[vdW-DF2] CdI2-type I2Mg: unit-cell edge length a = 4.304 Å, c-axis length = 7.061 Å; vs experiment: a = 4.15 Å (CdI2 type)
[r2SCAN] magnesite (MgCO3) in R-3c: unit-cell edge length a = 4.636 Å, c-axis length = 14.949 Å; vs experiment: a = 4.633, c = 15.013 Å (magnesite, single crystal, natural crystal)